r2SCAN+rVV10 predicts that Y2Ga7 (space group P-3m1) has a DFT (r2SCAN+rVV10) work of adhesion to the copper (111) surface of 2.20 J/m2, an interfacial energy γ with the copper (111) surface calculated using r2SCAN+rVV10 of 0.66 J/m2 and a wetting ratio W_ad/2γ with Cu(111) (r²SCAN+rVV10) of 0.592.

r2SCAN+rVV10 predicts that InHf3N2 (space group P63/mmc) has a DFT (r2SCAN+rVV10) work of adhesion to the copper (111) surface of 4.43 J/m2.

r2SCAN+rVV10 gives SrGaGe (space group P63/mmc) a DFT (r2SCAN+rVV10) work of adhesion to the copper (111) surface of 2.27 J/m2.

r2SCAN+rVV10 predicts that BaNi2Si2 (space group Cmcm) has a DFT (r2SCAN+rVV10) work of adhesion to the copper (111) surface of 1.03 J/m2, an interfacial energy γ with the copper (111) surface calculated using r2SCAN+rVV10 of 1.85 J/m2 and a wetting ratio W_ad/2γ with Cu(111) (r²SCAN+rVV10) of 0.28.

r2SCAN+rVV10 predicts that Ni6SnSi (space group P4/mmm) has a DFT (r2SCAN+rVV10) work of adhesion to the copper (111) surface of 3.65 J/m2, an interfacial energy γ with the copper (111) surface calculated using r2SCAN+rVV10 of 0.28 J/m2 and a wetting ratio W_ad/2γ with Cu(111) (r²SCAN+rVV10) of 0.981.

r2SCAN+rVV10 gives TiTaSi (space group Fmmm) (partner: Cu(111), face: (1 0 0)) a DFT (r2SCAN+rVV10) work of adhesion to the copper (111) surface of 4.03 J/m2 and a wetting ratio W_ad/2γ with Cu(111) (r²SCAN+rVV10) of 1.081.

r2SCAN+rVV10 predicts that Rh2CdSi (space group P4/mmm) has a DFT (r2SCAN+rVV10) work of adhesion to the copper (111) surface of 3.88 J/m2.

r2SCAN+rVV10 gives HfTi2N2 (space group Immm) (partner: Cu(111), face: (1 0 3)) a DFT (r2SCAN+rVV10) work of adhesion to the copper (111) surface of 2.58 J/m2, a wetting ratio W_ad/2γ with Cu(111) (r²SCAN+rVV10) of 0.69 and an interfacial energy γ with the copper (111) surface calculated using r2SCAN+rVV10 of 1.36 J/m2.